compound & case & functional & remark & thermodynamic threshold (T = 0 K) [eV] \\
\hline
the gas-phase dissociative ionization e⁻ + ZrF4(NHMe2) → ZrF4 + HNMe2⁺ + 2 e⁻ & - & ωB97M-V//ωB97X-D3(BJ) & not checked against measurements & 9.33 \\
the gas-phase dissociative electron attachment e⁻ + InMe2(OPh) → InMe(OPh) + CH3⁻ & - & PBE0-D3(BJ)//ωB97X-D3(BJ) & not checked against measurements & 2.64 \\
reaction W(C$_{6}$H$_{6}$)(CO)$_{2}$(g) + e⁻ → W(C$_{6}$H$_{6}$)(CO)⁻(g) + CO⁺(g) + e⁻ & - & r²SCAN-D4//ωB97X-D3(BJ) & not checked against measurements; a ground state's spin is unsure & 15.48 \\
GeFI + I⁻ channel of DEA to gaseous GeFI$_{2}$ & - & B2GP-PLYP-D3(BJ)//ωB97X-D3(BJ) & not checked against measurements & -2.02 \\
the gas-phase dissociative electron attachment e⁻ + GeCl3(dmp) → GeCl2(dmp) + Cl⁻ & dmp: 3-dimethylaminopropyl & ωB97M-V//ωB97X-D3(BJ) & not checked against measurements & 0.19 \\
the gas-phase dissociative electron attachment e⁻ + Htriaz → (CH3)2CHNNNH⁻ + iPr & parent molecule: 1,3-diisopropyltriazene & B2GP-PLYP-D3(BJ)//ωB97X-D3(BJ) & not checked against measurements & 1.33 \\
the gas-phase dissociative electron attachment e⁻ + AlH(iPr) → Al(iPr) + H⁻ & - & r²SCAN-D4//ωB97X-D3(BJ) & not checked against measurements & 1.57 \\
ZrH$_{2}$ + F⁻ channel of DEA to gaseous ZrH$_{2}$F & - & CCSD(T)//ωB97X-D3(BJ) & not checked against measurements & 3.66 \\
gas-phase dissociative ionization e⁻ + MeCp → C5H4 (SMILES [C]1C=CC=C1) + CH3⁺ + 2 e⁻ & parent molecule: methylcyclopentadienyl radical & PBE0-D3(BJ)//ωB97X-D3(BJ) & not checked against measurements & 14.45 \\
reaction CoCl$_{2}$Br(g) + e⁻ → CoCl$_{2}$⁺(g) + Br(g) + 2e⁻ & - & B2GP-PLYP-D3(BJ)//ωB97X-D3(BJ) & not checked against measurements & 11.78 \\
O⁻ formation from gaseous WO$_{2}$(NH$_{2}$)$_{2}$ by electron-induced ion-pair dissociation, leaving WO(NH$_{2}$)$_{2}$⁺ & - & PBE0-D3(BJ)//ωB97X-D3(BJ) & not checked against measurements & 12.77 \\
gas-phase dissociative ionization e⁻ + C2HF3 → CF2=CH + F⁺ + 2 e⁻ & parent molecule: trifluoroethylene & r²SCAN-D4//ωB97X-D3(BJ) & - & 22.51 \\
CH$_{2}$Br + F⁻ channel of DEA to gaseous CH$_{2}$FBr & - & CCSD(T)//ωB97X-D3(BJ) & not checked against measurements & 1.30 \\
PBr + Br⁻ channel of DEA to gaseous PBr$_{2}$ & - & CCSD(T)//ωB97X-D3(BJ) & not checked against measurements & -0.69 \\
GaH + H⁻ channel of DEA to gaseous GaH$_{2}$ & - & CCSD(T)//ωB97X-D3(BJ) & not checked against measurements & 0.91 \\
gas-phase dissociative ionization e⁻ + tBuCOOH → tBu⁺ + HOCO + 2 e⁻ & parent molecule: pivalic acid & r²SCAN-D4//ωB97X-D3(BJ) & - & 10.24 \\
gas-phase dissociative electron attachment e⁻ + Pd(allyl)F → Pd(allyl) + F⁻ & - & r²SCAN-D4//ωB97X-D3(BJ) & not checked against measurements & 1.40 \\
the gas-phase ion-pair formation e⁻ + Ta(NtBu)(NMe2)3 → Ta(NMe2)3⁺ + NtBu⁻ + e⁻ & - & B2GP-PLYP-D3(BJ)//ωB97X-D3(BJ) & not checked against measurements & 11.06 \\
CF$_{3}$C(O)CF$_{2}$ + F⁻ channel of DEA to gaseous (CF$_{3}$)$_{2}$CO & parent molecule: hexafluoroacetone & r²SCAN-D4//ωB97X-D3(BJ) & not checked against measurements & 1.21 \\
reaction InH(NH$_{2}$)(g) + e⁻ → In(NH$_{2}$)⁺(g) + H(g) + 2e⁻ & - & ωB97M-V//ωB97X-D3(BJ) & not checked against measurements & 9.00 \\
the gas-phase dissociative ionization e⁻ + Cu(NH2)(acac) → Cu(acac)⁺ + NH2 + 2 e⁻ & acac: acetylacetonato & PBE0-D3(BJ)//ωB97X-D3(BJ) & not checked against measurements & 9.96 \\
H⁻ formation from gaseous BH$_{3}$ by electron-induced ion-pair dissociation, leaving BH$_{2}$⁺ & - & CCSD(T)//ωB97X-D3(BJ) & not checked against measurements & 11.97 \\
gas-phase dissociative ionization e⁻ + SiMe(vinyl) → SiMe + C2H3⁺ + 2 e⁻ & - & PBE0-D3(BJ)//ωB97X-D3(BJ) & not checked against measurements & 12.23 \\
gas-phase ion-pair formation e⁻ + HfCp2(OMe) → HfCp(OMe)⁺ + Cp⁻ + e⁻ & - & r²SCAN-D4//ωB97X-D3(BJ) & not checked against measurements & 8.45 \\